DFT results

| compound | system | theory | remark | result |
|---|---|---|---|---|
| 4H-carborundum | Mg_{Si}–C_{i}, quasi-cubic (k) Si site, total magnetic moment 0 μB for q = +2 and 1 μB for q = +1, metastable configuration for q = +1 | DD-r²SCAN | the same atoms are lower as another defect; such values missed their lab check | vertical emission energy if radiative (electron capture at charge +2) 1.89 eV; vertical photoionization energy (electron release from charge +1) 2.98 eV; vertical emission energy if radiative (hole capture at charge +1) 0.52 eV; vertical photoionization energy (hole release from charge +2) 1.61 eV |
| HI* → H* + I* on Cl-precovered Rh(111) (7.0 Cl/nm²) | simulation cell of 1.01 nm² in the surface plane | harmonic transition-state theory on optB88-vdW//rev-vdW-DF2 | the same calculation in rev-vdW-DF2 missed its lab check on clean surfaces' barriers; an adsorbed state may be short-lived | log10 of the forward rate constant in s⁻¹ (200 °C) 11.0; log10 of the forward rate constant in s⁻¹ (300 °C) 11.4; log10 of the forward rate constant in s⁻¹ (400 °C) 11.7 |